| Crystal | Space group | System | Theory | Remark | Result |
|---|---|---|---|---|---|
| tetragonal ordered Si0.1Ge0.9 | I-4m2 | uniaxial strain ε = +0.8% along [110] | Tersoff (force field) | - | volume 22 Å³ per atom |
| rhombohedral CsAg2RhF6 | R-3 | - | PET-OMat-S (machine-learned potential) | - | volume 19 Å³ per atom |
| hexagonal Ti2Nb3CN4 | P-6m2 | - | rev-vdW-DF2 | - | volume 11 Å³ per atom |
| tetragonal Mg3PbSe4 | I-42m | - | PBEsol | - | lowest optical phonon at the zone centre (negative if imaginary) 48.35 cm⁻¹; mean electronic relative permittivity 5.816; long-wavelength refractive index (mean over directions) 2.412; birefringence (extraordinary less ordinary index) -0.064 |
| trigonal Sn2SiS2Se4 | P3m1 | - | LDA | doubtful: the gap is so narrow that the bands may be crossed or inverted | calculated band gap 0.0 eV |
| ScAl2F9 | P-3m1 | - | r2SCAN | - | formation energy -4.0 eV per atom |
| rhombohedral BaSrPBr | R3m | - | vdW-DF | - | electron effective mass 0.66 electron masses |
| trigonal AlSiCN | P3m1 | (11-20)-plane biaxial strain: +3% | vdW-DF3-opt1 | - | energy relative to the unstrained cell 26.69 meV/atom; mean in-plane stress, positive in tension 13.27 GPa |